According to RPBE, cubic Al (Fm-3m, no. 225) (compressive loading in the [110] direction, uniaxial stress state) has a compressive true stress σ_true at 0.8% compressive strain of 0.69 GPa, a compressive true stress σ_true at 2% compressive strain of 1.87 GPa, a compressive true stress σ_true at 4% compressive strain of 4.19 GPa, a compressive true stress σ_true at 6% compressive strain of 7.32 GPa, a compressive true stress σ_true at 8% compressive strain of 11.3 GPa and a compressive true stress σ_true at 10% compressive strain of 16.3 GPa.